Calculated properties

| formula | space group | method | electron effective mass [electron masses] |
|---|---|---|---|
| NpNiCaO6 | C2/c | r²SCAN+U | 48.00 |